B2 PdCu in Pm-3m was studied in MACE-MPA-0 (machine-learned potential) (remark: without LO-TO splitting), where its top zone-centre optical mode equals 197 cm⁻¹.